- amorphous ZrO₂-Bi₂O₃-TeO₂ (molar ratio 48.2:20.5:31.3): r²SCAN+rVV10 (remark: a learned potential made the glass) density 6.32 g/cm³
- amorphous Zr₂₉Y₂₇Cu₂₂Ti₂₂: DFT (r2SCAN) (remark: a learned potential made the glass) density 5.715 g/cm³, mean coordination 12.05, mean bond length 3.126 Å, formation energy 0.065 eV/atom
- amorphous Ge₄₂Se₃₁Te₁₉P₈: r²SCAN+rVV10 (remark: a learned potential made the glass) density 4.836 g/cm³, Young's modulus 26.954 GPa, mean coordination 2.933, mean bond length 2.520 Å, formation energy -0.042 eV/atom
- amorphous Si72Ca28 oxynitride with 32% N: r²SCAN+rVV10 (remark: a learned potential made the glass) density 2.75 g/cm³
- amorphous BaO-doped TiO₂ (21 mol% BaO): r²SCAN+rVV10 (remark: a learned potential made the glass) density 4.292 g/cm³, Young's modulus 91.910 GPa, mean coordination of the cations 6.174, mean bond length 2.206 Å, formation energy -3.360 eV/atom
- amorphous Te₇₀Sb₂₂Ge₈: r²SCAN+rVV10 (remark: a learned potential made the glass) density 5.750 g/cm³, Young's modulus 20.640 GPa, mean coordination 2.593, mean bond length 2.844 Å, formation energy 0.035 eV/atom
- amorphous As₃₄Se₂₃.₆Ge₂₃S₁₉.₄: a learned potential density 3.972 g/cm³, number density 35.671 atoms/nm³, mean coordination 2.806
- amorphous Te₄₃Ge₂₉Si₂₈: r²SCAN+rVV10 (remark: a learned potential made the glass) density 4.678 g/cm³, Young's modulus 34.813 GPa, mean coordination 3.140, mean bond length 2.543 Å, formation energy 0.085 eV/atom
- amorphous Si53Ca47 oxynitride with 16% N: r²SCAN+rVV10 (remark: a learned potential made the glass) density 2.88 g/cm³
- amorphous Hf₀.₆Y₀.₃Al₀.₁O₀.₇₂N₀.₇₂: r²SCAN+rVV10 (remark: a learned potential made the glass) density 7.99 g/cm³
- amorphous Se₅₀.₆Te₂₈.₄Si₁₃Ga₈: a learned potential density 4.357 g/cm³, number density 30.708 atoms/nm³, mean coordination 2.488
- amorphous SiO₂-K₂O-ZnO (molar ratio 58.8:17.6:23.5): r²SCAN+rVV10 (remark: a learned potential made the glass; the cells have voids) density 2.71 g/cm³
- amorphous Al₂O₃/ZrO₂-doped HfO₂ (6.4 mol% Al₂O₃ and 5.3 mol% ZrO₂): r²SCAN+rVV10 (remark: a learned potential made the glass) density 8.817 g/cm³, Young's modulus 156.665 GPa, mean coordination of the cations 6.279, mean bond length 2.082 Å, formation energy -3.674 eV/atom
- amorphous Si72Y28 oxynitride with 23% N: r²SCAN+rVV10 (remark: a learned potential made the glass) density 3.43 g/cm³
- amorphous Bi₂O₃-TeO₂ (molar ratio 28.2:71.8): r²SCAN+rVV10 (remark: a learned potential made the glass) density 6.92 g/cm³
- amorphous Ti88Bi12 oxide: r²SCAN+rVV10 (remark: a learned potential made the glass) density 4.68 g/cm³